Simulation summary

We ran PBEsol on the (10-10) surface of TiNi2Si6 (space group P-3m1) (9.6 Å film) and found that its surface energy is 1.63 J/m².
When the (001) surface of Ag8Al (space group I4/mmm) (8.1 Å film) is calculated with r²SCAN+SOC (remark: doubtful: it includes the strain energy of another functional's geometry), the surface energy is 1.08 J/m².
We ran rev-vdW-DF2 on the (0 1 0) facet of monoclinic CuAl₂Se₃I (space group Cm, No. 8) (film 3.9 angstroms in thickness) (remark: doubtful: it includes the strain energy of another functional's geometry) and found that its surface energy is 0.44 J/m².
When the (1 0 1) facet of tetragonal Sc₅Ir₄In (space group P4/mmm, No. 123) (film 9.2 angstroms in thickness) is calculated with HSE06 (remark: doubtful: it includes the strain energy of another functional's geometry), the surface energy is 2.10 J/m².
We ran r2SCAN on the (0 1 0) facet of monoclinic Si₂GeN₄ (space group P2₁/m, No. 11) (film 4.4 angstroms in thickness) and found that its surface energy is 2.88 J/m².
We ran r2SCAN on the (0 0 1) facet of triclinic Cu₃Nb₂O₈ (space group P1̄, No. 2) (film 5.8 angstroms in thickness) (remark: not the ground state) and found that its surface energy is 0.82 J/m².
When the (10-11) surface of Ir4Rh (space group R-3m) (9.3 Å film) is calculated with r²SCAN+SOC (remark: doubtful: it includes the strain energy of another functional's geometry), the surface energy is 2.97 J/m².
When the (0 0 1) facet of monoclinic PtSbAs (space group P2₁/c, No. 14) (film 12.5 angstroms in thickness) is calculated with HSE06 (remark: doubtful: it includes the strain energy of another functional's geometry), the surface energy is 0.85 J/m².
When the (0 1 0) facet of orthorhombic NbCoP (space group Pnma, No. 62) (film 7.1 angstroms in thickness) is calculated with vdW-DF-cx (remark: doubtful: it includes the strain energy of another functional's geometry), the surface energy is 3.07 J/m².
We ran HSE06 on the (101̄1) facet of hexagonal Au₃Cu (space group P6₃/mmc, No. 194) (film 10.1 angstroms in thickness) (remark: doubtful: it includes the strain energy of another functional's geometry) and found that its surface energy is 1.00 J/m².
When the (010) surface of B5P2AsSb2 (space group Imm2) (3.4 Å film) is calculated with r2SCAN, the surface energy is 0.79 J/m².
When the (11-20) surface of Sc2TeSe (space group P63/mmc) (3.9 Å film) is calculated with r2SCAN, the surface energy is 0.59 J/m².
When the (100) surface of Sn5Se5S (space group C2/m) (12.2 Å film) is calculated with PBEsol, the surface energy is 0.55 J/m².
We ran r2SCAN on the (1 1 0) facet of orthorhombic SrPtIn₄ (space group Cmcm, No. 63) (film 13.2 angstroms in thickness) and found that its surface energy is 0.82 J/m².
When the (0 1 0) facet of monoclinic Sr₂Au₃Ag (space group Cm, No. 8) (film 4.7 angstroms in thickness) is calculated with r²SCAN+SOC (remark: doubtful: it includes the strain energy of another functional's geometry), the surface energy is 0.89 J/m².
We ran HSE06 on the (1 1 0) facet of cubic HfCoNiGa (space group F4̄3m, No. 216) (film 4.2 angstroms in thickness) (remark: doubtful: it includes the strain energy of another functional's geometry) and found that its surface energy is 2.08 J/m².
When the (101) surface of CaRuB (space group P4/nmm) (10.6 Å film) is calculated with PET-OMat-S (machine-learned potential), the surface energy is 1.09 J/m².
We ran PBEsol on the (1 1 0) facet of cubic boron monoarsenide (film 16.9 angstroms in thickness) and found that its surface energy is 1.70 J/m².
When the (101̄0) facet of hexagonal Y₃AuAl₃Si₂ (space group P6̄2m, No. 189) (film 6.0 angstroms in thickness) is calculated with PBEsol, the surface energy is 1.31 J/m².
We ran r2SCAN on the (010) surface of SrAu3Sn3 (space group Pmmn) (11.2 Å film) and found that its surface energy is 0.72 J/m².
When the (1 1 0) facet of tetragonal Co₃CuAl₂ (space group P4mm, No. 99) (film 7.9 angstroms in thickness) is calculated with HSE06 (remark: doubtful: it includes the strain energy of another functional's geometry), the surface energy is 1.14 J/m².
We ran MACE-MPA-0 (machine-learned potential) on the (1 1 0) facet of tetragonal CoAg₃Zn₄ (space group P4/mmm, No. 123) (film 4.0 angstroms in thickness) and found that its surface energy is 0.90 J/m².
We ran MACE-MPA-0 (machine-learned potential) on the (112̄0) facet of rhombohedral Mn₂FeCo (space group R3m, No. 160) (film 4.9 angstroms in thickness) and found that its surface energy is 2.58 J/m².
When the (110) surface of Co8Al (space group I4/mmm) (10.5 Å film) is calculated with MEAM (force field), the surface energy is 2.14 J/m².